Within LDA (VWN), rhombohedral GeTe (pressure: 4 GPa) is found to have a computed energy band gap of 0.3 eV. In the lab, GeTe (R3m) at ambient pressure shows an optical gap of 0.5 eV.
orthorhombic HfGeO$_4$ (Pmmn, #59) was studied in SCAN, where its computed energy band gap equals 1.6 eV.